Computed values

We ran r²SCAN ΔSCF on r²SCAN+rVV10 geometries on a surface Ta atom (bonded to 5 N, and to Cl and W of the adsorbate; 0.4 Å below the adsorbate-free surface's top heavy atom; one of 2 alike) beside intact adsorbed WCl5 on distorted, bare (100) slab of cubic TaN (areal coverage of 0.65 per square nanometer) (remark: its lab check passed, but had no case like this; the thin slab distorts; the surface is metastable, as it has a lower form; the slab is probably too thin, so it may be 0.4 eV off; its calibration, in a metal, may not carry over) and found that its Ta 4f7/2 core-level binding energy relative to EF (calibrated against one experimental peak) is 24.06 eV.
When a surface Ta atom (bonded to 10 Ta, and to Cl and Hf of the adsorbate; 0.1 Å above the adsorbate-free surface's top heavy atom) beside the adsorbed product of the step HfCl4 → HfCl3* + Cl* on bare Ta(110) surface (areal coverage of 0.81 per square nanometer) is calculated with PBEsol ΔSCF on r²SCAN+rVV10 geometries (remark: its lab check passed, but had no case like this; the product may have lower forms), the Ta 4f7/2 core-level binding energy relative to EF (calibrated against one experimental peak) is 22.04 eV and the ΔBE(Ta 4f7/2) vs. the substrate peak is 0.47 eV.